Simulation summary

MgCd2Hg2Se5 (space group I-4m2) (ε_[110] = -1.2%, uniaxial) was studied in HSE06, where its V/N equals 28.6 Å³ per atom. Within LDA, GaB2P3 (space group P3m1) ((0001) biaxial strain, ε∥ = +1.6%, ε⊥ = 0) is found to have an elastic strain energy of 6.458 meV per atom and a mean in-plane stress (negative in compression) of 4.606 GPa. Within PET-MAD-S 1.6 (machine-learned potential), sodium thiophosphate (space group Pmn21) is found to have an enthalpy of formation of -1.03 eV per atom. Within r2SCAN, Zr6Ni2ON (space group C2/m) is found to have an enthalpy of formation of -1.24 eV per atom. Cs2SeI4 (space group I4/mmm) was studied in r2SCAN+D4 (remark: doubtful), where its orientationally averaged effective hole mass (harmonic average) equals 4.763 m0. Within PBEsol, MgSc2HfO6 (space group R-3) is found to have a V/N of 12.0 Å³ per atom. Within PBEsol+D3(BJ), CaMgTe2 (space group R-3m) (biaxially strained by -2.4% in the (0001) plane) is found to have a calculated band gap Eg of 1.50 eV. Within PET-OMat-S (machine-learned potential), InGa2Al2As5 (space group I-4m2) (remark: without LO-TO splitting) is found to have a highest optical phonon frequency at Γ of 368 1/cm. VCuGa2 (space group P4/mmm) was studied in PBEsol, where its direction-averaged resistivity scaling figure of merit (ρ0λ) equals 16.78 10⁻¹⁶ Ω m², its ρλ perpendicular to the c-axis equals 17.51 10⁻¹⁶ Ω m², its ρλ along the c-axis equals 15.49 10⁻¹⁶ Ω m², its Poisson's ratio νH in the Hill approximation equals 0.272, its polycrystalline longitudinal sound velocity equals 5.704 km/s and its isotropic aggregate VS equals 3.192 km/s. InGa2N2Sb (space group Imm2) was studied in optB88-vdW, where its DOS within ~0.4 eV of EF equals 0.199 states/eV per atom. SnGe5Se5Te (space group P3m1) was studied in PET-OMat-S (machine-learned potential), where its Hill shear modulus equals 18.86 GPa, its polycrystalline Young's modulus (Hill) equals 47.35 GPa, its C11 equals 75.11 GPa, its C12 equals 21.63 GPa, its C13 equals 23.28 GPa and its C33 equals 31.02 GPa. GeSi2 (space group I41/amd) (+2% [100] uniaxial strain, lateral dimensions fixed) was studied in LDA, where its calculated band gap Eg equals 0.28 eV. BaNaN (space group I4mm) was studied in revM11, where its calculated band gap Eg equals 5.61 eV. Within PBEsol, Cs2NaZnF6 (space group Fm-3m) (at 4 GPa) is found to have a V/N of 15.1 Å³ per atom. Within PBEsol, RuIn3 (space group P42/mnm) (biaxially strained by -1.2% in the (110) plane) is found to have an elastic strain energy of 3.641 meV per atom and a mean in-plane stress (negative in compression) of -2.241 GPa. Ta2NbN3 (space group P-62c) was studied in PBEsol (remark: without LO-TO splitting), where its highest optical phonon frequency at Γ equals 687 1/cm. Ti2Ta2Ru (space group I4/mmm) (in the unit cell of Ti2Mo2Ru) was studied in PET-OMat-S (machine-learned potential), where its minimum optical phonon frequency ω_min at the Γ point (imaginary modes negative) equals 103.7 1/cm. Au3Tl2InO6 (space group C2/m) was studied in MACE-MPA-0 (machine-learned potential) (remark: without LO-TO splitting), where its highest optical phonon frequency at Γ equals 509 1/cm. KBrF2 (space group P63/mmc) (in the unit cell of RbBrF2) was studied in PBE0-1/3+SOC, where its minimum optical phonon frequency ω_min at the Γ point (imaginary modes negative) equals 21.09 1/cm. SnMo2S5Se (space group Cm) ((001) biaxial strain, ε∥ = -3%, ε⊥ = 0) was studied in r2SCAN+rVV10 (remark: doubtful), where its elastic strain energy equals 15.25 meV per atom. Within r2SCAN+rVV10, HfIr2Si2 (space group I4/mmm) is found to have an enthalpy of formation of -0.90 eV per atom. AlGaP2O8 (space group C2) was studied in HSE06, where its enthalpy of formation equals -2.52 eV per atom. Within r2SCAN+D3(BJ)-ATM, Cs2MgBr4 (space group I4/mmm) is found to have a static k value of 6.7. Within r2SCAN, Hg2Zn3S2Te3 (space group Imm2) (ε_[100] = +2%, uniaxial) (remark: without LO-TO splitting) is found to have a highest optical phonon frequency at Γ of 265 1/cm.